DFT results

SnSi2C3 (Imm2) | GAM | ΔH$_{mix}$ relative to SiC (F-43m) and SnC (F-43m): 80.90 meV/atom